First-principles data

| Formula | System | Theory | Remark | Alloy formation energy referenced to the corresponding Hf₃ZrSe₈ and ZrSn₃Se₈ sheets [meV per atom] |
|---|---|---|---|---|
| Hf2ZrSnSe8 | sheet | revPBE | doubtful: it includes the strain energy of another functional's geometry | 20.57 |